First-principles data

r²SCAN run on barium cadmium arsenide BaCdAs2 (space group Imm2), (130) facet finished: surface energy γ = 0.50 J m-2
r²SCAN run on zavaritskite (BiOF), (001) facet finished: surface energy γ = 0.22 J m-2
r2SCAN+rVV10 run on La2Th3 intermetallic (space group I4/mmm), (001) facet finished: surface energy γ = 0.79 J m-2
r²SCAN run on Nb4V3Mn11 intermetallic (space group P-3m1), (0001) facet finished: surface energy γ = 2.36 J m-2
r2SCAN+rVV10 run on (30-2)-oriented C2SO4F4 surface (space group P2_1/c) finished: surface energy γ = 0.13 J m-2
PBEsol run on iron cobalt nickel boride FeCo3Ni3B3 (space group P6_3mc), (10-11) facet finished: surface energy γ = 2.86 J m-2
r²SCAN run on magnesium nickel titanium nitride MgNiTi4N6 (space group P2_1/m), (10-2) facet finished: surface energy γ = 1.26 J m-2
r²SCAN run on Mn2C (space group Pnnm), (210) surface finished: surface energy γ = 2.08 J m-2